With r²SCAN, we obtain for AuNb(PO4)2 in C2/m (remark: has imaginary modes; without LO-TO splitting) a top zone-centre optical mode of 1236 1/cm.
With r²SCAN, we obtain for La2Pt2O5 in P42/m (at 600 K) a phonon frequency at 50% of cumulative κ_lat (grain size 100 nm) of 68 1/cm and a phonon frequency at 90% of cumulative κ_lat (grain size 100 nm) of 165 1/cm.
With r²SCAN, we obtain for ZnCrN2 in Pna21 (remark: may be too low, without LO-TO splitting) a highest lattice vibrational frequency of 679 1/cm.
Calculations on Sr2HfIrO6 in C2/m with r²SCAN yield a shortest Ir–O bond length of 1.99 angstrom, a shortest Hf–O bond length of 2.05 angstrom and a shortest Sr–O bond length of 2.56 angstrom.